DFT results

Calculations on aqueous [Rh(C3H4N2)(OH)(H2O)4]²⁺ (octahedral, singlet, ligand bound by 1 ring N, protonated at ring N; ligand, in any protonation state: imidazole) with ωB97M-V/SMD//B3LYP-D4 with 12 explicit outer waters yield a total intrinsic atomic orbital charge on the outer waters of 0.43 e.
Calculations on [Sb(C₆H₅O₇)(OH)₃]⁻(aq) (octahedral, singlet, ligand bound by 1 alcohol O and 2 carboxyl O, protonated at carboxyl O; ligand, in any protonation state: citrate) with ωB97M-V/SMD//B3LYP-D4 with 12 explicit outer waters yield a total intrinsic atomic orbital charge on the outer waters of -0.20 e.
With ωB97M-V/SMD//B3LYP-D4 with 12 explicit outer waters, we obtain for the aqueous [GeOCl(OH)]²⁻ ion (singlet trigonal-pyramidal species) a total intrinsic atomic orbital charge on the outer waters of -0.66 e.
With ωB97M-V/SMD//B3LYP-D4 with 12 explicit outer waters, we obtain for [Ca(C₂H₄NO₂)(OH)(H₂O)₅] in water (capped trigonal prismatic, singlet, ligand bound by 1 carboxyl O; ligand, in any protonation state: glycinate) a total intrinsic atomic orbital charge on the outer waters of -0.16 e.